Task: estimate the RPBE//rev-vdW-DF2 result for *SiCl2I → *SiClI + *Cl on t-MoSi2(112) (tetragonal phase, Si-terminated) (remark: the saddle has no imaginary mode on a rigid slab).
Answer: activation barrier from the adsorbed reactant 0.43 eV